Computed values

Crystal & Symmetry & Case & Functional & Remark & Result \\
\hline
single Cl atom inserted into amorphous Ru72B28 & - & one cell, deepest site, nearby atoms: Ru (2.24, 2.27, 2.30, 2.39, 2.68 Å), ZPE omitted & r²SCAN & not checked against measurements; a most stable site has a host atom moved to another place, and a lower one may have been missed; a learned potential made the glass & incorporation energy per atom at the most stable site (Cl2 gas reference) 1.72 eV \\
ZrO2/SiO2 gate stack on Si(001) & - & Si atom (bonded to 1 H at 1.72 Å and 4 Si at 2.33 to 2.53 Å; bonded to the added H; 7.4 Å into the Si from the Si/SiO2 interface at the channel's upper face) at interstitial H (charge -1; 7.4 Å into the Si from the Si/SiO2 interface at the channel's lower face) in a stack & HSE06 ΔSCF & atoms' shifts narrowly missed their lab check; one small model of the interface; the frozen core made Si's shifts 12% too large in test molecules & Si 2p core-level shift relative to the mean binding energy inside defect-free Si -0.44 eV \\
Al7BN8 & Cm, no. 8 & substitutional nickel impurity at the aluminum site (NiAl), chemically ordered alloy, 4b site, 4 N neighbors, mean bond length 1.90 Å & r2SCAN with HSE06 band edges & such peaks were too low in GaN; this method missed its lab check on levels & emission peak energy for radiative electron capture in charge state 0 2.03 eV \\
hafnon (HfSiO4) & - & substitutional manganese impurity at the hafnium site (MnHf), charge +1, spin 2, about Cs symmetry, nucleus: O with 1 Si at 1.57 Å and 1 Hf at 2.07 Å, 2.74 Å from the atom with the most spin & HSE06 & the ground state is unsure & ¹⁷O A-tensor eigenvalue of smallest magnitude -0.01 MHz; oxygen-17 hyperfine interaction tensor eigenvalue with the middle absolute value -0.28 MHz; ¹⁷O A-tensor eigenvalue of largest magnitude -16.6 MHz; core contribution to the ¹⁷O Fermi contact term 4.40 MHz \\
cubic Y2O3 & Ia-3, no. 206 & calcium-aluminum pair (CaY–AlY), C1 geometry, q = -1 & r²SCAN & - & mean Al–O distance (defect Al to 4 O neighbours) 1.859 Å; net spin magnetic moment 0 μ_B \\
amorphous indium gallium zinc oxide with an atomic ratio of In:Ga:Zn = 2:3:1 & - & hydroxyl's O at interstitial H (charge +1) & r2SCAN with half a core hole & such values missed their lab check; a learned potential made the glass; some sites aren't minima in HSE06; some sites include a lasting rearrangement of the glass & ⟨E_onset⟩ of the O K edge (mean of 6 sites coordinated to 3 In, σ_abs = 0.25 Mb, broadening 1 eV, aligned to exp. ZnO peak) 533.29 eV; mean O K-edge absorption threshold energy over the 9 sites coordinated to 1 In and 1 Ga (defined at 0.25 Mb, 1 eV broadening, energy axis calibrated on the measured ZnO peak) 533.78 eV; mean O K-edge absorption threshold energy over the 3 sites coordinated to 1 In and 2 Ga (defined at 0.25 Mb, 1 eV broadening, energy axis calibrated on the measured ZnO peak) 534.20 eV; site-averaged O K-edge XANES onset energy (4 sites with 1 In, 1 Ga, and 1 Zn nearest neighbors, 0.25 Mb cross-section criterion, 1 eV broadening, energy scale aligned with the measured ZnO peak) 533.62 eV; mean O K-edge centroid energy for 34 sites (528–548 eV window, 1 eV broadening, calibrated against the experimental ZnO peak) 540.17 eV; O K-edge absorption centroid (528–548 eV, 1 eV broadening, calibrated to the measured ZnO peak, minimum over 34 sites) 539.50 eV \\
CdF2(111) surface & - & reaction Cd(OCH3)* + F* + CH3OH(g) → Cd(OCH3)2* + HF(g) at a top Cd atom (originally bonded to 7 F), 1.50 nm^2 surface supercell & RPBE//r2SCAN+rVV10 & not checked against measurements; a state may be metastable & ΔE of ligand uptake 0.49 eV \\
amorphous InGaZnO4 with 6.9 OH per nm² & - & band of the Si-N stretch of NH bonded to C and Si (mixed with the rock of SiH2 bonded to N and O; one mode per cell) at the reacting site before the step O-H* + O-SiH2(NHtBu)* → (O)2SiH2* + tBuNH2 (earlier: SiH2(NHtBu)2 binds at O-H and loses NHtBu as tBuNH2), 1.2 nm² cell & PBEsol & not checked against measurements; one small patch, and a learned potential made the glass; rough, from few k-points & IR intensity per cell summed over both in-plane directions 4.9 km/mol \\
(1-102) surface of α-Al2O3 with 4.1 HF per nm² adsorbed on the clean surface & - & 1.22 nm^2 surface supercell & r2SCAN+rVV10 & - & E_vac(modified) − E_vac(unmodified), each relative to the potential deep in the slab 1.39 eV \\
the reaction SiH2I2* → SiH2I* + I* on Si-terminated IrSi(011) (axes b < a < c) precovered with 19.1 Ir per nm² & - & 1.57 nm² cell & r2SCAN+rVV10//rev-vdW-DF2 & not checked against measurements; it may split as it lands; the surface itself rearranges; an adsorbed state may be short-lived & ΔEr (each adsorbed species calculated separately) -2.04 eV \\
amorphous Ga2O3 & - & H atom (neighbours Ga at 1.65 Å (which has 4 O), Ga at 2.10 Å (4 O); nearest O at 2.48 and 2.55 Å) at an O vacancy holding one H (charge +1; as H on metal; the missing O was bonded to 3 Ga; nearest metals Ga at 1.9 Å, Ga at 2.1 Å, Ga at 2.1 Å, Ga at 3.0 Å and Ga at 3.2 Å) & HSE06 on r2SCAN geometries & such values missed their lab check, which had only other elements; a learned potential made the glass & ²H quadrupole coupling constant C_Q 0.058 MHz; quadrupolar asymmetry parameter ηQ 0.35 \\
Si(SiH3)F2-SiH3 + HO2⁻ intermediate of aqueous Si-Si bond oxidation (cluster model of silicon) & - & 2 further explicit waters, etchant at 1 mol/L, multistep oxidation; at this point: adduct & B3LYP-D4/C-PCM & - & distance between the central Si and the leaving Si 2.359 Å; new Si–O bond length 1.808 Å; entering group–reaction centre–leaving group bond angle 94 deg \\